Calculated properties

In the lab, Cr2N (hexagonal, P-31m) shows a formation enthalpy of -114.2 kJ/mol (298 K). With r2SCAN+rVV10, we obtain for dichromium nitride (space group P4_2/mnm, tetragonal) an E_form of -0.23 eV/atom.